First-principles data

Formula	Symmetry	System	Method	Remark	Result
Pd<sub>3</sub>In<sub>2</sub>S<sub>2</sub>	R-3m	neutral O interstitial, 28-atom simulation cell	MS-B86bl	-	near-Fermi-level density of states (DOS, window half-width ≈ 0.4 eV) 0.380 states/eV per atom
PtCoO<sub>2</sub> delafossite	-	Ga-for-Pt substitution, 1/7 substitution	HSE06	doubtful	near-Fermi-level density of states (DOS, window half-width ≈ 0.4 eV) 0.065 states/eV per atom
TiRhAs	P31m	neutral Rh vacancy defect, 27-atom simulation cell	r²SCAN	-	near-Fermi-level density of states (DOS, window half-width ≈ 0.4 eV) 0.720 states/eV per atom
TiTaRu<sub>2</sub>	Cmmm	vanadium-for-Ti substitution (site 2 of 2), 1/6 substitution	r2SCAN+D3(BJ)	-	near-Fermi-level density of states (DOS, window half-width ≈ 0.4 eV) 0.803 states/eV per atom
La<sub>2</sub>Pt<sub>3</sub>HfGe<sub>4</sub>	P-4m2	-	HSE06	-	near-Fermi-level density of states (DOS, window half-width ≈ 0.4 eV) 0.285 states/eV per atom
CaPdIn	P31m	neutral H interstitial, 27-atom simulation cell	MS-B86bl	-	near-Fermi-level density of states (DOS, window half-width ≈ 0.4 eV) 0.490 states/eV per atom
Hf<sub>5</sub>Ge<sub>3</sub>	P6<sub>3</sub>/mcm	Nb-for-Hf substitution (8-fold site), 1/20 substitution	SG4	-	near-Fermi-level density of states (DOS, window half-width ≈ 0.4 eV) 0.510 states/eV per atom
ScPdSi	Pnma	-	GGA-PBEsol	-	near-Fermi-level density of states (DOS, window half-width ≈ 0.4 eV) 0.637 states/eV per atom
rock-salt NbC	Fm-3m	S substituting for C, 1 in 27	HSE06	-	near-Fermi-level density of states (DOS, window half-width ≈ 0.4 eV) 0.299 states/eV per atom
PdTe2	P-3m1	Ir substituting for Pd, 1 in 9	HSE06	-	near-Fermi-level density of states (DOS, window half-width ≈ 0.4 eV) 0.331 states/eV per atom
MoCo<sub>3</sub>	I4/mmm	Fe-for-Co substitution (site 1 of 2), with 16.7% iron	r²SCAN	-	near-Fermi-level density of states (DOS, window half-width ≈ 0.4 eV) 0.773 states/eV per atom; electron spin polarization in an energy window around E<sub>F</sub> -26.20 %; cell spin magnetic moment 5.653 μB; maximum spin magnetic moment on a single atom 2.660 μB
A15 Nb<sub>3</sub>Al	Pm-3n	Rh-for-Al substitution, 1/8 substitution	GGA-PBEsol	-	near-Fermi-level density of states (DOS, window half-width ≈ 0.4 eV) 1.135 states/eV per atom
Ti<sub>3</sub>C<sub>2</sub>O	C2/m	neutral Ti vacancy defect (site 1 of 2), 36-atom simulation cell	rev-vdW-DF2	-	near-Fermi-level density of states (DOS, window half-width ≈ 0.4 eV) 0.299 states/eV per atom
Nb<sub>2</sub>W<sub>2</sub>MoC<sub>5</sub>	P3m1	neutral W vacancy defect (site 1 of 2), 40-atom simulation cell	GGA-PBEsol	-	near-Fermi-level density of states (DOS, window half-width ≈ 0.4 eV) 0.445 states/eV per atom
RbCoCl<sub>3</sub>	P6<sub>3</sub>/mmc	Bi-for-Co substitution, 1/6 substitution	PBEsol+U	-	near-Fermi-level density of states (DOS, window half-width ≈ 0.4 eV) 0.278 states/eV per atom; electron spin polarization in an energy window around E<sub>F</sub> -99.80 %; cell spin magnetic moment 14 μB; maximum spin magnetic moment on a single atom 2.630 μB
A15 Nb<sub>3</sub>Ir	-	-	r2SCAN-L	-	near-Fermi-level density of states (DOS, window half-width ≈ 0.4 eV) 0.773 states/eV per atom